Calculated properties

crystal  symmetry  method  remark  bulk modulus [GPa]  expt.
ordered Sc<sub>0.5</sub>In<sub>0.5</sub>N  P3m1  PET-MAD-S 1.6 (machine-learned potential)  -  132  -
Ge7C  P3m1  MACE-MPA-0 (machine-learned potential)  -  66  -
Ca<sub>2</sub>AsCl  P3m1  GGA-PBEsol  -  36  -
Pt  Fm-3m  GGA-PBE  -  250  bulk modulus 276.4 GPa (300 K, Vinet fit, shock compression)
MnAsS  Pnma  MACE-MPA-0 (machine-learned potential)  not the ground state  28  -
HfCo2  Fd-3m  PET-OMat-S (machine-learned potential)  -  169  bulk modulus 167 GPa
Li2ScVRh4  R-3m  PET-OMat-S (machine-learned potential)  -  139  -
Si<sub>3</sub>GeSn<sub>2</sub>  Imm2  DFT-LDA  -  71  -